| Formula | Space group | Functional | Result |
|---|---|---|---|
| orthorhombic SrRu2Ge2 | #70 | r2SCAN | 4d orbital population per Ru atom (occupied states) 7.6; occupied Ru 4d band center relative to the Fermi level -2.08 eV; 4s orbital population per Ge atom (occupied states) 1.4; occupied Ge 4s band center relative to the Fermi level -8.85 eV; 4p orbital population per Ge atom (occupied states) 2.8; occupied Ge 4p band center relative to the Fermi level -3.06 eV |
| LaSiAs3 | Pna21 | r2SCAN | 5d orbital population per La atom (occupied states) 1.9; lanthanum 5d band centre (filled states only, valence band top at zero) -2.60 eV; 4f orbital population per La atom (occupied states) 0.2; lanthanum 4f band centre (filled states only, valence band top at zero) -1.41 eV; 3p orbital population per Si atom (occupied states) 2.4; 4s orbital population per As atom (occupied states) 1.6 |
| orthorhombic AgHgCl | #31 | r2SCAN+rVV10 | 4d orbital population per Ag atom (occupied states) 9.9; silver 4d band centre (filled states only, valence band top at zero) -3.92 eV; 5d orbital population per Hg atom (occupied states) 10; mercury 5d band centre (filled states only, valence band top at zero) -6.83 eV; 3p orbital population per Cl atom (occupied states) 5.6; chlorine 3p band centre (filled states only, valence band top at zero) -3.62 eV |
| Rb7TeCl5 | Cmcm | r2SCAN+rVV10 | 4p orbital population per Rb atom (occupied states) 6.0; rubidium 4p band centre (filled states only, valence band top at zero) -11.47 eV; 5s orbital population per Te atom (occupied states) 1.8; tellurium 5s band centre (filled states only, valence band top at zero) -8.99 eV; 5p orbital population per Te atom (occupied states) 5.4; tellurium 5p band centre (filled states only, valence band top at zero) -0.67 eV |
| orthorhombic LiCaBi | #62 | r2SCAN+rVV10 | 6s orbital population per Bi atom (occupied states) 1.8; bismuth 6s band centre (filled states only, valence band top at zero) -10.63 eV; 6p orbital population per Bi atom (occupied states) 4.9; bismuth 6p band centre (filled states only, valence band top at zero) -2.08 eV |
| monoclinic BiIn2AlSe6 | #15 | r2SCAN+rVV10 | 6s orbital population per Bi atom (occupied states) 2.0; bismuth 6s band centre (filled states only, valence band top at zero) -9.93 eV; 6p orbital population per Bi atom (occupied states) 2.2; 5s orbital population per In atom (occupied states) 1.0; indium 5s band centre (filled states only, valence band top at zero) -5.88 eV; 5p orbital population per In atom (occupied states) 1.6 |
| monoclinic Y3GeO5(OH)3 | #11 | r2SCAN | 4d orbital population per Y atom (occupied states) 1.1; yttrium 4d band centre (filled states only, valence band top at zero) -2.46 eV; 4s orbital population per Ge atom (occupied states) 0.6; germanium 4s band centre (filled states only, valence band top at zero) -6.53 eV; 4p orbital population per Ge atom (occupied states) 0.9; germanium 4p band centre (filled states only, valence band top at zero) -3.72 eV |
| hexagonal Hf4BiSbAs2 | #187 | r2SCAN | 5s orbital population per Sb atom (occupied states) 1.5; occupied Sb 5s band center relative to the Fermi level -10.13 eV; 5p orbital population per Sb atom (occupied states) 3.7; occupied Sb 5p band center relative to the Fermi level -3.31 eV; 4s orbital population per As atom (occupied states) 1.4; occupied As 4s band center relative to the Fermi level -12.43 eV |
| La4Pd2In5 | P2/m | r2SCAN | 5d orbital population per La atom (occupied states) 2.1; occupied La 5d band center relative to the Fermi level -2.11 eV; 4f orbital population per La atom (occupied states) 0.2; occupied La 4f band center relative to the Fermi level -1.55 eV; 4d orbital population per Pd atom (occupied states) 9.2; occupied Pd 4d band center relative to the Fermi level -3.37 eV |
| orthorhombic Cs2LiLa(BO3)2 | #57 | r2SCAN | 5p orbital population per Cs atom (occupied states) 5.9; cesium 5p band centre (filled states only, valence band top at zero) -7.01 eV; 5d orbital population per La atom (occupied states) 1.1; lanthanum 5d band centre (filled states only, valence band top at zero) -2.45 eV; 4f orbital population per La atom (occupied states) 0.2; lanthanum 4f band centre (filled states only, valence band top at zero) -1.59 eV |
| tetragonal Sr2Pt4Ga3Ge | #115 | r2SCAN | 4s orbital population per Ge atom (occupied states) 1.5; occupied Ge 4s band center relative to the Fermi level -8.82 eV; 4p orbital population per Ge atom (occupied states) 2.9; occupied Ge 4p band center relative to the Fermi level -3.45 eV |
| PdPb2 | I4/mcm | r2SCAN | 4d orbital population per Pd atom (occupied states) 9.4; occupied Pd 4d band center relative to the Fermi level -2.95 eV; 6s orbital population per Pb atom (occupied states) 1.7; occupied Pb 6s band center relative to the Fermi level -8.23 eV; 6p orbital population per Pb atom (occupied states) 2.2; occupied Pb 6p band center relative to the Fermi level -2.99 eV |
| tetragonal MgAu2Zn2 | #139 | r2SCAN | 5d orbital population per Au atom (occupied states) 9.8; occupied Au 5d band center relative to the Fermi level -5.08 eV; 3d orbital population per Zn atom (occupied states) 10; occupied Zn 3d band center relative to the Fermi level -7.84 eV |
| monoclinic Zn3MnF8 | #8 | r2SCAN+U | 3d orbital population per Zn atom (occupied states) 10; zinc 3d band centre (filled states only, valence band top at zero) -4.32 eV; 3d orbital population per Mn atom (occupied states) 5.1; manganese 3d band centre (filled states only, valence band top at zero) -1.45 eV; 2p orbital population per F atom (occupied states) 5.8; fluorine 2p band centre (filled states only, valence band top at zero) -4.08 eV |
| rhombohedral CuNi3Pd2Te8 | #160 | r2SCAN | 3d orbital population per Cu atom (occupied states) 9.7; occupied Cu 3d band center relative to the Fermi level -3.03 eV; 3d orbital population per Ni atom (occupied states) 8.8; occupied Ni 3d band center relative to the Fermi level -2.54 eV; 4d orbital population per Pd atom (occupied states) 9.2; occupied Pd 4d band center relative to the Fermi level -3.58 eV |
| tetragonal YV2Si2 | #139 | r2SCAN | 4d orbital population per Y atom (occupied states) 2.2; occupied Y 4d band center relative to the Fermi level -2.67 eV; 3d orbital population per V atom (occupied states) 4.0; occupied V 3d band center relative to the Fermi level -1.55 eV; 3p orbital population per Si atom (occupied states) 3.1; occupied Si 3p band center relative to the Fermi level -3.07 eV |